DFT-r2SCAN gives Au₈Ge₂Bi (space group No. 12) an Au 5d electron count per atom (filled states) of 9.7, a barycentre of the filled part of the Au 5d band referenced to the Fermi energy of -4.56 eV, a Ge 4s electron count per atom (filled states) of 1.7, a barycentre of the filled part of the Ge 4s band referenced to the Fermi energy of -8.65 eV, a Ge 4p electron count per atom (filled states) of 2.8 and a barycentre of the filled part of the Ge 4p band referenced to the Fermi energy of -4.09 eV. r2SCAN shifted to the HSE06 gap + SOC predicts that Pb₄GeTe₅ (space group No. 79) has a refractive index perpendicular to the c axis at 589 nm of 4.89 and an index of refraction for c-polarized light (589 nm) of 5.88. DFT-HSE06 gives SnHgCu₂TeSe₃ (space group No. 8) a calculated band gap of 0.29 eV. DFT-r2SCAN predicts that Mg7Bi (space group P-6m2) has an Im ε_inter at ħω = 0.5 eV of 112, an Im ε_inter at ħω = 0.75 eV of 104, an Im ε_inter at ħω = 1 eV of 71, an Im ε_inter at ħω = 1.25 eV of 53, an Im ε_inter at ħω = 1.5 eV of 42 and an Im ε_inter at ħω = 2 eV of 24.